[r²SCAN] trigonal Sr₃Sc₂ZrO₉ (space group P3̄m1): energy of formation = -3.2 eV per atom
[PBEsol] tetragonal ordered NaZn₀.₅Cd₀.₅As (space group P4̄m2): energy of formation = -0.3 eV per atom
[PBEsol] trigonal PtIrCu₂Al₆ (space group P3m1): energy of formation = -0.6 eV per atom
[optPBE-vdW] orthorhombic BaNi₂Ga₅ (space group Immm): energy of formation = -0.4 eV per atom
[LDA] tetragonal In₂BiAs (space group P4̄m2): energy of formation = -0.1 eV per atom
[LAK] tetragonal IrCo₃Ag₃Cu (space group P4̄m2) (remark: doubtful: it includes the strain energy of another functional's geometry): energy of formation = 0.5 eV per atom
[LDA] monoclinic CuNi₂Se₄ (space group C2/m) (remark: doubtful: it includes the strain energy of another functional's geometry): energy of formation = -0.2 eV per atom
[HSE06] tetragonal Hf₅AgIn₄ (space group P4/mmm) (remark: doubtful: it includes the strain energy of another functional's geometry): energy of formation = -0.2 eV per atom
[SevenNet-0 (machine-learned potential)] orthorhombic MnCo₂Pt₅ (space group Cmmm): energy of formation = -0.1 eV per atom
[PET-MAD-S 1.6+D3(BJ) (machine-learned potential)] monoclinic C₄Cl₆ (space group C2/m): energy of formation = 0.0 eV per atom
[GAM] monoclinic CuAgC₈P₆ (space group Cm) (remark: doubtful: it includes the strain energy of another functional's geometry): energy of formation = 0.9 eV per atom
[r2SCAN+D3(BJ)] VMoS2Se2 (space group R3m): energy of formation = -0.9 eV per atom